compound  symmetry  system  functional  remark  result
Zr₂GeSiO₈  I4̄  -  r²SCAN  -  harmonic average of the effective mass of holes over crystal directions 1.567 m₀
manganese aluminum germanide (MnAlGe)  Pmmn  ↑↑↓↓  HISS  doubtful: it includes the strain energy of another functional's geometry  relative total energy (ferromagnetic start = 0) 12.93 meV per Mn atom
Rh₄Co₄Hg₄Al₃Ga  P4̄3m  6 GPa  r²SCAN  -  magnetic moment 0.31 μ_B/atom
Li₂NiPbO₄  P2/m  -  CHGNet 0.3.0 (machine-learned potential)  -  B_0 82 GPa
LiGa₂PSe₂  I4̄m2  -  HSE06+BSE  -  median energy of optical excitations 5.098 eV
Cd₂Hg₂ZnSe₅  I4̄m2  +2% uniaxial strain parallel to [001]  HSE06  -  theoretical band gap 0.74 eV
K₃AuS₂  R32  -  LDA  -  average volume per atom 36.9 Å³/atom
Mn2Fe3Pt5  P4/mmm  -  PBEsol  not the ground state  near-Fermi-level density of states (DOS, window half-width ≈ 0.2 eV) 0.770 states/eV per atom; spin polarisation near the Fermi level -20.90 %; Voigt–Reuss–Hill shear modulus 94.59 GPa; E_Hill 246.5 GPa; C11 371.5 GPa; C12 74.50 GPa
PbTiO3  Amm2  -  MS2  -  electron effective mass m* 0.77 m₀
orthorhombic perovskite strontium molybdate(IV)  Imma  (001) in-plane biaxial strain of -0.8%  PBEsol  -  near-Fermi-level density of states (DOS, window half-width ≈ 0.4 eV) 0.367 states/eV per atom; strain energy 1.408 meV per atom; average in-plane stress (tensile positive) -2.280 GPa
Rh3Ni3Ru2Al8  P4/mmm  P4/mmm order with 50% unlike pairs  HSE06  -  theoretical band gap 0.00 eV
ZrNbI6  P-31m  -  r²SCAN+D3(BJ)  doubtful: a missing or small moment may come from starting with too little spin, or none  theoretical band gap 0.00 eV
C₆H₁₁NO₅  P1  -  SevenNet-l3i5+D3(BJ) (machine-learned potential)  -  Voigt–Reuss–Hill shear modulus 9.70 GPa; E_Hill 24.58 GPa; Hill-averaged Poisson ratio 0.268
Pb₄SnS₃Se₂  I4/mmm  4 GPa  B3LYP  -  theoretical minimum direct energy gap 0.794 eV
Rb₂SnCl₄  C2/m  -  RS-DDH  -  theoretical band gap 4.57 eV
Sc₅InN₆  P4/mmm  -  PET-MAD-S 1.6 (machine-learned potential)  -  average volume per atom 11.5 Å³/atom
Ga₆AlSb₆As  R3m  2 GPa  r²SCAN  -  average volume per atom 27.2 Å³/atom
Ba2MnN3  P-1  -  r²SCAN  -  maximum spin magnetic moment on a single atom 1.207 μB
CoRh₂Se₄  C2/m  -  SevenNet-l3i5 (machine-learned potential)  -  E_f -0.34 eV per atom
Ba₂SnPbO₆  P4/mmm  -  SevenNet-l3i5 (machine-learned potential)  -  E_f -1.93 eV per atom
copper zinc germanium sulfide (Cu₂ZnGeS₄)  Ama2  -  PBEsol  -  electron effective mass m* 0.11 m₀
ZrMo₃V₂N₆  P3m1  -  r²SCAN  doubtful  average distance from the Zr site to its 6 nearest neighbors 2.305 Å
SrAg₂Sn₃  P6/mmm  -  HSE06  doubtful: it includes the strain energy of another functional's geometry  E_f -0.23 eV per atom
copper indium diselenide (CuInSe₂)  R3̄m  (0001) in-plane biaxial strain of +1.5%  mBEEF  -  near-Fermi-level density of states (DOS, window half-width ≈ 0.2 eV) 0.459 states/eV per atom; Fermi velocity averaged over the Fermi surface 4.207 10⁵ m/s